| formula | space group | case | theory | result |
|---|---|---|---|---|
| HfPt5Pb2 | #139 | - | PET-OMat-S (machine-learned potential) | bulk modulus 147 GPa |
| Ti4InN2S | #187 | neutral titanium vacancy (site 2 of 2), 32-atom cell, from the pure elements | r2SCAN | defect formation energy 2.81 eV |
| Ta4Rh5In(110) surface | #123 | 6.1 Å film | r2SCAN | mean distance to the nearest neighbour 2.642 Å; distance between the film's outermost nuclei 5.081 Å; shortest distance between two atoms 2.531 Å |
| TaSn3S8 | C2/m | sheet, 2 layers | optPBE-vdW | work function 5.80 eV |